Relaxed structures from a DFT study of these cases:
- W on Ga's site with added H near the interface of amorphous HfO2 on amorphous InGaZnO4
- W on Ga's site near the interface of amorphous HfO2 on amorphous InGaZnO4

They can include metastable forms and reference structures, such as a clean host or a free molecule. Learned potentials proposed many of the starting structures, and made any amorphous part.

A periodic cell (Ga19HHf40In20O160WZn20, charge -1, net moment 1 μB), relaxed in HSE06:
261
Lattice="11 0 0 0 11 0 0 0 26.3517" pbc="T T T"
O 7.854 1.084 0.047
O 6.006 8.403 0.088
In 1.684 9.303 0.245
O 4.322 5.738 0.413
O 5.138 0.092 0.451
Ga 0.78 4.322 0.727
O 3.404 8.286 0.66
O 10.279 5.558 0.836
In 9.544 2.111 0.949
Zn 5.194 2.034 1.037
O 0.193 7.929 1.103
O 7.588 9.793 1.494
Zn 6.94 7.516 1.604
O 7.143 5.434 1.689
In 4.808 9.579 1.818
O 0.717 10.269 1.831
In 1.839 1.02 1.936
O 1.788 5.362 1.947
In 9.656 9.569 1.866
O 0.677 2.811 1.971
Zn 7.256 0.613 2.064
O 3.594 2.141 2.195
Ga 8.952 5.508 2.239
In 3.615 6.598 2.221
O 8.775 7.473 2.229
O 6.592 2.427 2.376
Ga 0.638 6.769 2.473
O 9.273 0.763 2.59
O 9.188 3.646 2.667
O 5.324 7.769 2.78
O 3.171 10.426 2.833
Zn 2.912 3.773 2.9
Zn 6.187 4.235 2.967
O 1.977 7.817 3.105
O 4.457 4.904 3.399
O 5.816 10.863 3.353
O 10.421 5.934 3.599
Ga 1.592 9.595 3.587
Zn 4.199 0.926 3.722
In 0.074 3.853 3.809
Zn 8.076 2.501 3.893
O 10.307 9.29 3.913
O 1.196 0.574 4.075
O 7.668 6.041 4.488
In 9.103 7.627 4.502
In 10.163 0.383 4.582
O 1.966 4.043 4.57
In 5.763 7.282 4.775
Ga 6.828 10.443 4.804
O 7.298 8.72 4.923
O 6.697 3.411 5.007
O 3.654 6.814 4.952
O 8.133 0.791 5.129
O 10.234 2.602 5.203
O 3.691 1.715 5.382
O 1.986 9.356 5.448
In 3.689 4.804 5.516
Ga 7.264 4.915 5.898
In 1.968 0.659 6.075
Zn 5.351 2.266 6.097
O 5.944 0.182 6.24
Ga 2.983 7.975 6.161
O 5.707 5.792 6.348
O 9.971 7.494 6.421
O 10.949 10.789 6.476
O 4.75 8.528 6.639
Zn 0.385 8.825 6.699
Ga 7.725 1.053 7.024
Ga 10.665 3.007 6.955
O 0.136 4.731 7.342
O 8.336 4.977 7.41
Ga 4.846 10.221 7.35
O 3.403 4.362 7.531
Ga 9.854 6.055 7.505
O 1.85 7.356 7.461
O 3.095 10.732 7.615
O 1.018 1.91 7.656
O 6.489 2.32 7.66
O 9.187 2.21 7.78
Zn 5.661 7.14 7.779
O 8.434 10.569 7.818
Zn 1.847 5.473 8.008
In 10.311 0.354 8.421
O 0.648 9.498 8.778
In 7.78 3.514 8.931
O 7.087 7.645 8.957
O 5.589 10.506 8.953
O 4.514 6.424 9.136
Zn 2.145 2.213 9.163
Ga 4.304 4.516 9.228
Ga 2.425 10.009 9.181
O 10.269 6.581 9.28
Zn 5.492 1.348 9.515
In 7.445 9.592 9.456
O 4.014 2.669 9.643
Ga 0.191 8.075 9.86
O 3.655 8.87 9.924
O 6.159 4.618 9.998
O 2.459 5.242 10.019
O 2.261 0.428 10.289
O 7.077 2.103 10.322
O 10.083 0.907 10.389
Ga 3.223 7.03 10.369
O 9.065 3.975 10.607
In 6.32 6.72 10.676
Ga 9.694 5.677 10.81
O 9.912 8.875 10.937
O 1.45 2.671 10.995
O 1.563 7.709 11.004
In 8.157 0.466 11.197
Ga 4.62 9.739 11.294
Zn 0.677 0.732 11.445
H 10.505 9.517 11.43
O 5.022 0.519 11.469
Ga 1.774 4.36 11.594
O 8.284 6.516 11.64
In 3.456 1.825 11.67
Zn 6.685 3.387 11.691
O 6.128 8.734 11.691
O 4.466 6.631 11.762
O 0.111 5.235 11.912
O 3.549 3.919 12.225
In 9.77 3.13 12.415
O 0.517 10.004 12.548
O 3.376 9.373 12.694
O 7.948 2.02 12.82
In 8.969 8.329 12.777
Ga 4.317 5.357 13.017
W 1.681 8.464 12.975
O 8.548 10.427 13.042
O 6.194 4.576 13.14
O 10.878 1.593 13.186
O 2.838 1.076 13.526
O 10.838 7.562 13.456
O 1.305 3.932 13.606
O 2.298 6.663 13.622
Zn 7.831 5.743 13.651
Zn 6.131 8.682 13.666
O 9.443 4.561 13.939
Zn 10.387 10.781 13.91
Hf 0.426 5.718 14.126
O 7.633 7.565 14.068
Zn 3.459 10.373 14.383
Hf 7.595 0.824 14.515
Hf 1.454 2.14 14.457
O 4.374 5.465 14.869
O 4.717 8.307 14.948
O 5.789 2.052 15.003
O 1.998 8.88 15.037
O 6.465 10.268 15.026
Hf 5.813 4.088 15.235
O 9.137 10.883 15.466
O 0.779 0.316 15.616
O 8.492 2.333 15.691
Hf 3.203 7.137 15.656
O 7.352 5.172 15.789
O 10.249 5.968 15.82
O 2.804 2.623 15.923
O 0.086 2.834 15.893
O 1.708 5.628 15.928
Hf 9.299 4.193 16.105
O 4.115 10.741 16.171
Hf 10.072 1.19 16.629
Hf 4.526 1.623 16.61
Hf 5.596 9.197 16.618
Hf 1.043 9.63 16.817
O 5.184 3.707 17.038
O 7.257 8.079 17.056
O 10.539 8.203 17.128
O 4.486 7.574 17.339
O 2.059 7.815 17.318
Hf 0.479 6.388 17.436
Hf 1.768 3.423 17.513
O 10.879 4.324 17.652
O 8.447 4.619 17.909
Hf 7.065 6.072 17.883
O 10.423 10.586 17.875
O 5.806 1.355 18.092
Hf 8.881 8.819 18.158
O 2.255 10.302 18.227
O 9.29 1.97 18.328
O 3.409 2.348 18.381
O 0.966 1.989 18.594
O 2.061 5.196 18.614
O 5.13 9.741 18.645
O 7.883 10.492 18.582
Hf 3.398 8.519 18.992
Hf 5.252 3.249 19.148
O 5.849 5.227 19.096
O 8.166 7.157 19.165
Hf 9.839 3.735 19.322
O 10.549 6.125 19.343
Hf 9.568 0.413 19.692
Hf 2.496 0.86 19.671
Hf 6.199 0.151 19.783
O 1.534 7.859 19.803
O 9.853 9.073 19.978
O 6.833 2.603 20.202
O 4.53 1.284 20.408
Hf 1.313 5.831 20.391
O 8.587 4.747 20.479
O 0.485 0.203 20.601
O 4.133 7.476 20.555
O 2.956 9.967 20.589
O 0.387 4.051 20.737
O 9.68 2.186 20.788
O 4.252 3.93 20.79
Hf 9.193 6.626 20.923
O 7.997 0.176 20.966
Hf 0.65 9.173 21.104
O 2.245 2.055 21.35
O 5.913 9.857 21.491
Hf 4.477 5.783 21.734
Hf 7.486 3.622 21.786
O 0.032 7.04 21.793
Hf 0.355 2.249 21.892
O 7.898 7.814 21.873
O 6.403 5.314 22.134
O 2.4 5.936 22.063
Hf 4.091 2.361 22.307
Hf 4.075 9.284 22.27
Hf 7.843 9.765 22.415
O 1.993 8.719 22.607
O 10.023 9.572 22.575
O 3.979 0.252 22.842
O 8.798 5.512 22.826
O 6.097 2.511 22.913
O 4.956 7.419 23.085
O 4.036 4.31 23.235
O 8.667 2.855 23.27
O 0.56 0.811 23.449
O 0.348 3.391 23.539
Hf 7.165 6.726 23.546
Hf 1.415 7.01 23.506
O 8.453 0.081 24.028
O 7.162 8.753 24.103
O 3.198 2.124 24.283
Hf 9.609 4.402 24.373
Hf 10.34 10.417 24.403
O 3.891 9.3 24.502
O 6.066 0.334 24.561
Hf 7.259 2.012 24.59
O 10.981 6.03 24.588
O 2.857 6.383 24.721
O 5.802 5.846 24.84
Hf 4.069 0.27 24.888
O 0.544 8.624 24.899
Hf 1.145 2.05 25.008
Hf 3.908 4.365 25.208
O 8.412 6.377 25.201
Hf 4.509 7.447 25.326
O 8.107 3.665 25.558
O 5.46 3.09 25.763
Hf 7.212 10.036 25.783
O 10.753 0.774 25.913
O 10.644 3.297 25.926
Hf 10.063 7.266 25.896
O 9.241 9.242 25.891
O 2.162 3.697 25.996
O 2.327 0.386 26.109
Zn 6.728 4.847 26.259

A periodic cell (Ga20Hf40In20O160Zn20), relaxed in r2SCAN:
260
Lattice="11 0 0 0 11 0 0 0 26.3517" pbc="T T T"
O 7.899 1.065 0.043
O 6.029 8.368 0.123
In 1.7 9.283 0.272
O 5.206 0.08 0.442
O 4.384 5.66 0.418
Ga 0.783 4.324 0.702
O 3.414 8.228 0.668
O 10.263 5.542 0.815
In 9.583 2.064 0.946
Zn 5.214 2.026 1.01
O 0.143 7.904 1.186
O 7.594 9.78 1.522
Zn 6.893 7.422 1.611
O 7.108 5.367 1.721
In 4.857 9.555 1.789
In 1.854 1.021 1.878
In 9.649 9.507 1.914
O 0.737 10.238 1.891
Zn 7.26 0.609 2.048
O 0.676 2.795 1.953
O 1.748 5.354 1.983
O 3.607 2.171 2.174
Ga 8.946 5.468 2.173
In 3.611 6.533 2.16
O 6.59 2.405 2.366
O 8.667 7.387 2.378
O 9.174 3.633 2.638
Ga 0.63 6.78 2.578
O 9.26 0.792 2.668
O 3.223 10.482 2.734
O 5.266 7.739 2.8
Zn 2.908 3.774 2.914
Zn 6.138 4.166 3.025
O 2.023 7.774 3.211
O 5.81 10.88 3.37
O 4.428 4.878 3.49
O 10.376 5.899 3.645
Ga 1.744 9.617 3.568
Zn 4.222 0.986 3.692
In 0.03 3.811 3.764
Zn 8.157 2.417 3.896
O 10.224 9.22 3.954
O 1.237 0.57 4.098
In 10.216 0.276 4.628
O 1.899 3.966 4.568
In 9.003 7.549 4.577
In 5.657 7.32 4.795
Ga 6.821 10.425 4.802
O 7.329 6.048 4.851
O 7.234 8.699 4.934
O 6.72 3.278 4.973
O 8.182 0.666 5.221
O 10.179 2.56 5.158
O 3.717 6.634 5.239
O 2.41 9.51 5.323
O 3.735 1.853 5.375
In 3.505 4.591 5.693
In 2.078 0.57 6.082
Zn 5.462 2.104 6.076
Ga 7.043 4.709 6.083
Ga 2.942 7.995 6.169
O 5.931 0.072 6.289
O 9.803 7.467 6.503
O 0.063 10.588 6.516
O 4.775 8.408 6.717
Ga 10.683 3.052 6.876
O 5.398 4.985 6.946
Ga 7.799 0.922 7.089
Zn 0.209 8.691 7.076
O 0.038 4.766 7.385
O 8.323 4.788 7.386
O 1.737 7.483 7.417
O 1.051 1.904 7.527
Ga 4.89 10.099 7.458
Ga 9.665 6.054 7.643
O 9.278 2.112 7.709
O 6.571 2.212 7.65
O 2.951 4.34 7.723
Zn 5.462 6.907 7.745
O 3.166 10.684 7.704
O 8.533 10.525 8.023
Zn 1.576 5.702 8.29
In 10.487 0.407 8.401
O 7.137 7.229 8.62
Ga 4.588 4.419 8.848
Zn 2.222 2.698 8.869
In 7.967 3.373 8.926
O 0.596 9.583 9.037
O 5.797 10.368 9
In 7.565 9.131 9.212
O 4.47 6.282 9.289
O 10.142 6.67 9.304
Ga 2.423 10.012 9.283
Zn 5.608 1.328 9.422
O 4.143 2.661 9.391
O 6.274 4.439 9.895
O 3.681 8.817 9.897
O 7.302 1.849 10.216
O 2.123 5.619 10.18
O 10.151 1.016 10.321
O 2.312 0.433 10.363
In 6.303 6.533 10.521
Ga 3.135 7.122 10.589
O 1.476 2.828 10.707
O 8.963 3.997 10.698
Ga 10.986 8.945 10.697
O 9.133 9.229 10.686
Ga 9.603 5.756 10.763
O 6.395 8.681 11.042
Ga 4.882 9.839 11.064
In 8.456 0.549 11.33
O 5.12 0.654 11.275
O 1.492 7.974 11.317
Zn 0.752 0.914 11.411
In 3.466 1.861 11.49
Zn 6.934 3.308 11.574
Ga 1.708 4.426 11.559
O 8.136 6.497 11.627
O 10.959 5.225 11.902
O 3.526 3.929 12.033
O 4.523 6.676 11.954
O 0.252 10.033 12.229
In 9.819 3.294 12.566
In 8.339 8.488 12.559
O 4 9.458 12.664
O 8.046 2.116 12.818
Ga 4.562 5.086 12.911
O 7.684 10.483 12.908
O 10.937 1.635 13.079
O 6.326 4.431 13.057
Ga 1.208 8.476 13.12
O 10.377 7.649 13.211
O 2.664 1.209 13.35
Zn 5.222 8.157 13.335
O 1.278 4.12 13.575
Zn 7.66 5.886 13.67
O 9.306 4.81 13.946
Hf 0.237 5.937 13.935
O 6.979 7.655 13.867
Zn 10.731 10.78 13.972
O 2.006 6.944 14.052
Zn 3.26 10.43 14.149
Hf 7.317 0.867 14.433
Hf 1.457 2.312 14.486
O 1.345 9.547 14.618
O 5.499 1.995 14.696
O 4.556 5.251 14.749
O 9.073 0.054 15.097
O 4.433 8.429 15.138
Hf 6.111 3.849 15.258
O 10.641 2.905 15.516
O 7.98 2.588 15.603
O 0.712 0.694 15.741
O 6.169 10.752 15.709
O 7.391 5.341 15.789
O 10.53 6.064 15.828
Hf 3.56 6.719 15.798
O 2.777 2.662 15.95
Hf 9.335 4.386 16.05
O 3.339 10.823 16.081
O 2.121 5.405 16.381
Hf 9.868 1.269 16.456
Hf 4.524 1.372 16.469
Hf 5.754 8.994 16.606
Hf 1.267 9.903 16.712
O 7.528 8.15 16.893
O 5.257 3.518 16.96
O 5.124 6.929 17.135
O 2.431 7.958 17.196
O 10.843 8.311 17.156
O 0.085 4.325 17.546
Hf 0.742 6.491 17.498
Hf 2.032 3.604 17.639
O 10.434 10.698 17.719
Hf 7.022 6.102 17.834
O 8.565 4.693 17.87
O 5.764 1.216 18.064
Hf 9.062 8.835 18.097
O 9.319 2.045 18.232
O 3.466 2.268 18.361
O 2.207 10.402 18.394
O 5.129 9.555 18.47
O 7.967 10.479 18.56
O 1.021 2.289 18.887
O 2.275 5.245 18.877
Hf 5.319 3.12 19.076
O 5.99 5.05 19.113
O 8.195 7.213 19.116
Hf 3.35 8.639 19.113
Hf 10.002 3.772 19.214
O 10.621 6.099 19.275
Hf 9.626 0.467 19.607
Hf 2.497 0.973 19.714
O 1.513 7.861 19.747
Hf 6.304 0.162 19.765
O 9.95 9.123 19.936
O 6.882 2.378 20.145
O 4.55 1.233 20.419
O 8.647 4.715 20.412
Hf 1.326 5.851 20.505
O 0.477 0.249 20.634
O 4.181 7.507 20.57
O 2.978 9.96 20.648
O 9.66 2.239 20.72
O 4.34 3.842 20.761
Hf 9.212 6.592 20.847
O 0.357 4.131 20.867
O 8.096 0.143 20.95
Hf 0.658 9.204 21.116
O 5.962 9.845 21.445
O 2.267 2.074 21.465
Hf 7.602 3.504 21.664
Hf 4.568 5.708 21.65
O 0.046 7.068 21.798
O 7.948 7.794 21.844
Hf 0.337 2.273 21.874
O 6.486 5.236 22.088
O 2.493 5.956 22.106
Hf 4.157 2.329 22.295
Hf 4.141 9.236 22.286
Hf 7.891 9.736 22.393
O 2.038 8.716 22.623
O 10.073 9.544 22.592
O 8.871 5.506 22.8
O 4.027 0.223 22.854
O 6.188 2.468 22.869
O 5.025 7.363 23.069
O 8.771 2.806 23.206
O 4.109 4.292 23.201
O 0.564 0.808 23.457
Hf 7.212 6.677 23.506
Hf 1.471 7.012 23.521
O 0.411 3.389 23.555
O 8.501 0.07 24.026
O 7.19 8.732 24.097
O 3.261 2.13 24.319
Hf 9.652 4.395 24.325
Hf 10.38 10.408 24.411
O 6.117 0.313 24.548
Hf 7.338 1.979 24.532
O 3.972 9.262 24.511
O 0.041 6.006 24.599
O 5.859 5.81 24.837
O 2.899 6.36 24.751
Hf 4.121 0.25 24.884
O 0.585 8.605 24.928
Hf 1.18 2.048 24.991
Hf 3.937 4.307 25.171
O 8.455 6.392 25.181
Hf 4.569 7.398 25.294
O 8.119 3.668 25.48
O 5.5 3.062 25.747
Hf 7.246 10.011 25.778
O 10.658 3.279 25.918
Hf 10.101 7.247 25.877
O 9.269 9.23 25.919
O 10.821 0.747 25.953
O 2.185 3.695 26.008
O 2.377 0.345 26.116
Zn 6.71 4.764 26.274
